monoclinic SnSc7O12 [C2, #5], far configuration | GGA-PBEsol | calculated gap between the highest occupied and lowest unoccupied levels: 1.609 eV